DFT results

DFT (PBEsol) gives Ca2MgS3 (Immm, No. 71) a hole effective mass (harmonic mean over directions) of 0.494 m0, a median optical transition energy of 6.198 eV, a G_VRH of 42.80 GPa, an isotropic Young's modulus in the Voigt–Reuss–Hill (VRH) scheme of 105.5 GPa, a ν_H of 0.233 and a longitudinal sound speed in the polycrystalline material of 6.778 km s⁻¹.
r2SCAN meta-GGA gives ZrMnIrSi (F-43m, No. 216) a hole effective mass (harmonic mean over directions) of 0.396 m0.
DFT (PBEsol) predicts that Sr4TaNb3O14 (Amm2, No. 38) (remark: doubtful) has a hole effective mass (harmonic mean over directions) of 2.910 m0.
r2SCAN meta-GGA gives Ba2AuO2I (R-3m, No. 166) (remark: doubtful) a hole effective mass (harmonic mean over directions) of 4.630 m0.
rev-vdW-DF2 gives a 2D slab of platinum disulfide (R-3m, No. 166) (1L nanosheet) (remark: doubtful) a hole effective mass (harmonic mean over directions) of 0.796 m0.
r2SCAN meta-GGA gives RaPo3 (P4/mbm, No. 127) a hole effective mass (harmonic mean over directions) of 0.387 m0.
DFT-LDA gives Ga4TeSe2S (Pm, No. 6) a hole effective mass (harmonic mean over directions) of 0.223 m0.
TASK gives GaAl4N5 (I-4, No. 82) (remark: doubtful) a hole effective mass (harmonic mean over directions) of 0.679 m0.
r2SCAN meta-GGA gives Li3BrI2 (Imm2) (remark: doubtful) a hole effective mass (harmonic mean over directions) of 1.225 m0.
DFT (PBEsol) gives MgCdZn4S6 (Cm, No. 8) a hole effective mass (harmonic mean over directions) of 0.465 m0, a G_VRH of 26.74 GPa, an isotropic Young's modulus in the Voigt–Reuss–Hill (VRH) scheme of 71.35 GPa, an ω_max(Γ) of the simulation cell of 345.1 cm^-1, a mixing enthalpy with respect to Cmc21 MgZn2S3 and Cmc21 CdZn2S3 of 0.330 meV per atom and a ν_H of 0.334.
DFT (PBEsol) predicts that K2PdTe2 (Cmc21) has a hole effective mass (harmonic mean over directions) of 1.431 m0, a G_VRH of 6.65 GPa, an isotropic Young's modulus in the Voigt–Reuss–Hill (VRH) scheme of 18.23 GPa, an ω_max(Γ) of the simulation cell of 205.3 cm^-1, a ν_H of 0.370 and a longitudinal sound speed in the polycrystalline material of 2.689 km s⁻¹.
GAM gives Pb4SnTe5 (I4/mmm, No. 139) a hole effective mass (harmonic mean over directions) of 0.129 m0.